Simulation summary

Crystal; Space group; Method; ΔE_mix vs. Ama2 CsAlS2 and Ama2 CsAlSe2 [meV atom⁻¹]
ordered CsAlSe0.5S1.5; Pm, No. 6; rev-vdW-DF2; -4.892